{"compound": "cubic In4SbAs3", "space_group": "P-43m", "method": "PBE+D3(BJ)", "ΔH_mix relative to InAs (F-43m) and InSb (F-43m) [meV per atom]": 16.84}